First-principles data

DFT-PBEsol gives VWGeSi3 in P4mm (remark: without LO-TO splitting) an ω_max(Γ) of 423 cm-1.

DFT-PBEsol gives La2Rh2Pd in No. 127 (remark: without LO-TO splitting) an ω_max(Γ) of 166 cm-1.

DFT-PBEsol predicts that CsK2AsO4 in No. 121 (remark: without LO-TO splitting) has an ω_max(Γ) of 763 cm-1.

PET-OMAD-S (machine-learned potential) gives Sc4STe5 in No. 12 (remark: without LO-TO splitting) an ω_max(Γ) of 271 cm-1.

DFT-PBEsol gives La2PdNiCu in No. 11 (remark: without LO-TO splitting) an ω_max(Γ) of 164 cm-1.

PET-OMat-S (machine-learned potential) predicts that Ti6CN3 in P21/m (remark: without LO-TO splitting) has an ω_max(Γ) of 610 cm-1.

PET-OMat-S (machine-learned potential) gives Sr2GeAsSb in No. 2 (remark: without LO-TO splitting) an ω_max(Γ) of 248 cm-1.

MACE-MPA-0 (machine-learned potential) gives YAu2In in No. 194 (remark: without LO-TO splitting) an ω_max(Γ) of 135 cm-1.

MACE-MPA-0 (machine-learned potential) gives MgTaPt2 in No. 123 (remark: without LO-TO splitting) an ω_max(Γ) of 244 cm-1.

DFT-PBEsol predicts that HfNb2MoC4 in No. 12 (remark: without LO-TO splitting) has an ω_max(Γ) of 685 cm-1.

PET-MAD-S 1.6+D3(BJ) (machine-learned potential) predicts that Fr2NaAsBr6 in No. 225 (remark: without LO-TO splitting) has an ω_max(Γ) of 191 cm-1.

SevenNet-0 (machine-learned potential) gives SrCa2Al in No. 99 (remark: without LO-TO splitting) an ω_max(Γ) of 177 cm-1.

MACE-MPA-0 (machine-learned potential) gives Co4PtNi3 in R3m (remark: without LO-TO splitting) an ω_max(Γ) of 256 cm-1.

DFT-PBEsol predicts that Pb3Sn2S2Te3 in Cm (remark: without LO-TO splitting) has an ω_max(Γ) of 205 cm-1.

DFT-PBEsol gives InAl2As3 in No. 31 (remark: without LO-TO splitting) an ω_max(Γ) of 364 cm-1.

DFT-PBEsol predicts that Ti2AlO5 in No. 63 (remark: without LO-TO splitting) has an ω_max(Γ) of 784 cm-1.

SevenNet-l3i5+D3(BJ) (machine-learned potential) predicts that SnP2O6F2 in P-3 (remark: without LO-TO splitting) has an ω_max(Γ) of 1056 cm-1.

DFT-PBEsol predicts that Mg5In2Sn2 in No. 12 (remark: without LO-TO splitting) has an ω_max(Γ) of 243 cm-1.

DFT-PBEsol gives Ti5AlSb2 in No. 140 (remark: without LO-TO splitting) an ω_max(Γ) of 453 cm-1.

PET-MAD-S 1.6+D3(BJ) (machine-learned potential) gives La2SeF2Cl2 in No. 166 (remark: without LO-TO splitting) an ω_max(Γ) of 308 cm-1.

DFT-PBEsol predicts that Hf5TaC6 in No. 12 (remark: without LO-TO splitting) has an ω_max(Γ) of 709 cm-1.

PET-OMat-S (machine-learned potential) gives LaAu3Al3 in No. 59 (remark: without LO-TO splitting) an ω_max(Γ) of 325 cm-1.

DFT-PBEsol gives Ca2Pd3Sb in No. 194 (remark: without LO-TO splitting) an ω_max(Γ) of 223 cm-1.

PET-OMat-S (machine-learned potential) gives CoAgAl2 in No. 119 (remark: without LO-TO splitting) an ω_max(Γ) of 335 cm-1.

PET-OMat-S (machine-learned potential) gives Ti4TaMn in No. 12 (remark: without LO-TO splitting) an ω_max(Γ) of 276 cm-1.

DFT-PBEsol predicts that YMn2B2 in I4/mmm (remark: without LO-TO splitting) has an ω_max(Γ) of 569 cm-1.

MACE-MPA-0 (machine-learned potential) predicts that Hf4AuGeN2 in No. 187 (remark: without LO-TO splitting) has an ω_max(Γ) of 321 cm-1.

DFT-PBEsol predicts that RhPt2Ga2 in No. 164 (remark: without LO-TO splitting) has an ω_max(Γ) of 233 cm-1.

PET-OMat-S (machine-learned potential) gives Y3Ru2In in No. 123 (remark: without LO-TO splitting) an ω_max(Γ) of 203 cm-1.

EAM (force field) gives CoPtCu in No. 99 (remark: without LO-TO splitting) an ω_max(Γ) of 283 cm-1.

DFT-PBEsol predicts that CsAlSe2 in No. 40 (remark: without LO-TO splitting) has an ω_max(Γ) of 438 cm-1.

DFT-PBEsol gives La4Bi2AsN2 in C2/m (remark: without LO-TO splitting) an ω_max(Γ) of 527 cm-1.